- monoclinic Bi3SbS4F4 [Pm, No. 6]: DFT-LDA (remark: doubtful: the cell and its end members may not have kept one structure) energy of mixing from BiSF and SbSF in the Pnma structure 1.653 meV/atom
- monoclinic BaHCl2 [P2/m, No. 10]: N12 highest zone-centre vibration of the computed cell 4428 cm⁻¹
- LaZnPN [R3m]: BLYP volume 21.2 Å³ per atom
- triclinic ordered AuSeBr0.75Cl0.25 [P1, No. 1]: MS2 calculated band gap 0.67 eV
- Lu2BiPO6 [R3m]: rev-vdW-DF2 calculated smallest direct gap 2.939 eV
- tetragonal Hf2Ti2O [P4/mmm, No. 123]: PBEsol+DMFT largest lasting moment of a d shell in the paramagnet 0.139 μB, largest instantaneous moment of a d shell 1.600 μB, mass enhancement of the quasiparticles 1.130
- Al4SnAs2Se [I-42m]: TM electron effective mass 0.29 electron masses
- Mg2CdZn3O6 [P3m1], +1.6% biaxial strain in the (10-10) plane: MACE-MPA-0 (machine-learned potential) volume 10.7 Å³ per atom
- hexagonal HfMoN2 [P-6m2, No. 187]: PET-MAD-S 1.6 (machine-learned potential) highest zone-centre vibration of the computed cell 520.6 cm⁻¹
- PbCdSn2Sb4 [I-4]: GGA-PBEsol volume 37.2 Å³ per atom
- monoclinic RbFeSe2 [C2/c, No. 15]: r2SCAN meta-GGA volume 30.3 Å³ per atom
- trigonal PbRuTeO6 [P312, No. 149], (0001) plane strained biaxially by +1%: HSE06 hybrid DFT magnetic moment 0.22 μB per atom